Computed values

RPBE//rev-vdW-DF2 run on cyclo[CH2CH2CH2CH2CH2CH2CHCH] adsorbed on Rh(211) (remark: the same calculation in rev-vdW-DF2 missed its lab check) finished: ΔE_ads (negative for stable adsorption) = -0.79 eV, ΔE_form (ref. CH4(g) and H2(g)) = 7.27 eV
r²SCAN+rVV10 run on amorphous SiO2 surface with OH at an areal density of 4.1 nm⁻², C atom (in a molecule with no bond to the surface; bonded to 3 H and Si; one of 3 alike) of intact adsorbed SiMe3(OMe), surface concentration Γ = 0.69 nm⁻² (remark: one small patch, and a learned potential made the glass; the surface is metastable, as it has a lower form) finished: bond distance R(C–H) = 1.09 Å, bond distance R(C–Si) = 1.86 Å, z − z(top heavy atom of the adsorbate-free surface) = 1.3 Å